{"formula": "monoclinic C7H4NiO2S7", "sg": "C2/c", "case": "at 4 gigapascals", "xc": "r2SCAN+D3(BJ)", "hole mass (harmonic mean over directions) [m_e]": 2.920}
{"formula": "rhombohedral SnMgN2", "sg": "R-3m", "xc": "DFT-PBEsol", "hole mass (harmonic mean over directions) [m_e]": 0.953, "shear modulus (Hill average) [GPa]": 123.1, "Young's modulus (Hill average) [GPa]": 296.9, "elastic constant C11 [GPa]": 385.6, "elastic constant C12 [GPa]": 92.46}